Simulation summary

crystal & symmetry & method & remark & result \\
\hline
Hg$_{2}$Mg$_{2}$Se$_{3}$Te & P3m1, No. 156 & TASK & - & hole effective mass m$_{h}$* harmonically averaged over directions 0.305 m₀ \\
Cu$_{2}$RuW & I4/mmm, No. 139 & SOGGA & - & N(E) within ~0.2 eV of E$_{F}$ 0.550 states/eV per atom; mean magnitude of the group velocity on the Fermi surface 5.006 10⁵ m/s \\
AgTiZr & I4mm, No. 107 & rev-vdW-DF2 & - & Debye temperature from elastic constants 313.5 K \\
HgPbSSe & P63mc & PET-OMat-S (machine-learned potential) & without LO-TO splitting & highest phonon wavenumber at q = 0 (without LO–TO splitting) 178 1/cm \\